{"compound": "methylated amorphous SiO2 (a model of SiOCH), with 2.8 Si-CH3 and 1.4 OH per nm², carrying the product of O-H* + Ru(PhEt)(Et-chd) → O-Ru(PhEt)(Et-chd·H)*", "system": "reaction Ru(PhEt)(Et-chd·H)* + H2 → Ru(Et-chd·H)(H2)* + PhEt (with further changes of bonds), 1.45 nm² cell", "method": "HSE06-D3(BJ)//r2SCAN+rVV10", "remark": "not checked against measurements; a lower path may exist; a structure isn't fully relaxed; an unconfirmed saddle; one patch of a glass that a learned potential made; the saddle may be that of another motion; the slab may have a lower form", "ETS − EIS, with the adsorbed state as initial state (IS) [eV]": 1.16, "ETS − E(separated reactants) [eV]": 1.09}
{"compound": "otherwise H-covered 4H-SiC(11-20)", "system": "reaction C2H2(g) → C2H2* (addition to dangling bonds; one C atom bonds to the bare site) at a bare Si atom, a neighbouring C bears H, 1.07 nm² cell", "method": "r2SCAN+rVV10", "remark": "this method missed its lab check on barriers; the saddle covers only part of the step; the saddle may be that of another motion", "Ea from the start of the path [eV]": 0.05, "saddle-point energy relative to the separated reactants [eV]": -0.13}
{"compound": "H-terminated Si(111) with one H per top-layer Si atom", "system": "etch step (*Si)SiF3 + HCl(g) → *SiH + SiClF3(g) (HCl breaking the last Si-Si back bond; once the site has reacted with 2 HF), 1.15 nm² cell", "method": "ωB97M-V//r2SCAN+rVV10 with a CCSD(T) cluster correction", "remark": "r2SCAN+rVV10 missed its lab check on barriers; a higher saddle may lie on the way; other bonds change too", "forward activation barrier starting from the adsorbed reactant [eV]": 2.04, "transition-state energy vs. reactants at infinite separation [eV]": 1.85, "Ea,rev (from the adsorbed products) [eV]": 2.51}
{"compound": "H-saturated Si(001)-(2×1) surface", "system": "reaction SnCl2(g) + H* → SnHCl2* (insertion in a surface bond) at a surface Ge atom next to Si, 2.36 nm² cell", "method": "HSE06-D3(BJ)//r2SCAN+rVV10 with a CCSD(T) cluster correction", "remark": "not checked against measurements", "E(TS) − E(adsorbed reactants) [eV]": 1.55, "relative energy of the TS (separated reactants = 0) [eV]": 0.85, "Ea,rev [eV]": 1.60, "overall reaction barrier, taken as the largest uphill energy difference from any earlier to any later state [eV]": 1.55}
{"compound": "amorphous Si3N4 with 4.3 NH2 and 4.3 NH per nm²", "system": "etch step (*N)3SiF + HF(g) + H2O(g) → (*N)2SiF2 + *NH + H2O(g) (HF breaking the Si-N back bond, with H2O as the proton's relay), at a site where one Si atom starts bonded to F at 1.59, N at 1.73, N at 1.76, N at 1.78 Å, 1.16 nm² cell", "method": "r2SCAN+rVV10", "remark": "this method missed its lab check on barriers; its edge-sharing tetrahedra may be unusually reactive; one patch of a glass that a learned potential made; one site of one small amorphous model; the surface is metastable, as it has a lower form", "forward activation barrier starting from the adsorbed reactant [eV]": 1.23, "transition-state energy vs. reactants at infinite separation [eV]": -0.31}
{"compound": "AlN(0001) with every outermost Al atom capped, 75% by NH2 and 25% by NH3", "system": "reaction N-H* + HfCp2Cl2 → N-Hf(C5H5)2Cl* + HCl (HfCp2Cl2 = dichlorobis(cyclopentadienyl)hafnium), 1.00 nm² cell", "method": "rev-vdW-DF2//r2SCAN+rVV10", "remark": "r2SCAN+rVV10 missed its lab check on barriers; a higher saddle may lie on the way; the polar slab has an unscreened field", "ETS − EIS, with the adsorbed state as initial state (IS) [eV]": 1.85, "ETS − E(separated reactants) [eV]": 1.21}
{"compound": "clean (111) surface of platinum", "system": "reaction BuSH → SBu* + H* (by S-H scission; BuSH = butanethiol), 1.07 nm² cell", "method": "RPBE//r2SCAN+rVV10", "remark": "r2SCAN+rVV10 missed its lab check on barriers; its electronic state is in doubt", "ETS − EIS, with the adsorbed state as initial state (IS) [eV]": 0.27, "ETS − E(separated reactants) [eV]": -0.06}
{"compound": "bare (0001) surface of α-Al2O3", "system": "reaction H2S → SH* + H* (dissociative adsorption), 1.37 nm² cell", "method": "HSE06-D3(BJ)//r2SCAN+rVV10", "remark": "r2SCAN+rVV10 missed its lab check on barriers", "surface reaction barrier from the adsorbed reactant, E_act [eV]": 0.05, "saddle-point energy relative to the separated reactants [eV]": -1.03, "Ea,rev [eV]": 0.55}